Calculated properties

Formula  Space group  System  Functional  Remark  Result  lab value
Zn₂CuP₂O₈(0 0 1)  No. 2  t_film = 12.3 Å  DFT (r2SCAN)  -  electron affinity (EA) 5.98 eV  -
CuAuSrSi₂(1 0 0)  No. 119  t_film = 4.2 Å  WC  -  E_vac − EF 3.09 eV  -
SnIrCa(1 0 0)  No. 129  t_film = 6.6 Å  MACE-MPA-0 (machine-learned potential)  -  surface energy 0.78 J/m2  -
AlY₂(0 1 0)  No. 62  t_film = 10.1 Å  hybrid DFT (HSE06)  -  E_vac − EF 3.56 eV  -
L21 SnPd₂Hf(1 1 0)  -  t_film = 4.6 Å  optB88-vdW  doubtful: it includes the strain energy of another functional's geometry  surface energy 1.24 J/m2  -
Al₂ZnSc₂(1 0 0)  No. 127  t_film = 13.1 Å  DFT-PBEsol  -  mean density of states in a window of roughly ±0.2 eV centred on EF 0.803 states/eV per atom  -
AuIrBa₂Ge(1 1 0)  No. 129  t_film = 6.5 Å  DFT-PBEsol  -  surface energy 0.63 J/m2  -
ZnAcPO  No. 129  -  BEEF-vdW  -  theoretical maximum bandgap in the neighbourhood of the Fermi energy 0.551 eV; theoretical E_LUMO − E_HOMO 0.551 eV  -
Mo₁₀W(1 0 0)  No. 12  t_film = 9.5 Å  DFT (r2SCAN)  -  surface energy 3.27 J/m2  -
stannite ZnCu₂SiTe₄  No. 121  point defect Se_Te, 1 out of 16  sX-LDA  -  theoretical maximum bandgap in the neighbourhood of the Fermi energy 0.885 eV; theoretical E_LUMO − E_HOMO 0.885 eV  undoped ZnCu2SiTe4 (stannite, I-42m): band gap 1.47 eV (300 K, direct)
ZnPdSr₂(112̄0)  No. 160  t_film = 4.4 Å  DFT (r2SCAN)  -  E_vac − EF 2.62 eV  -
Ag₂B₂MnO₆  No. 148  point defect Al_B, 1 out of 8  vdW-DF-cx  -  total spin moment ms of the cell 12 μB; maximum site-projected spin moment 2.698 μB  -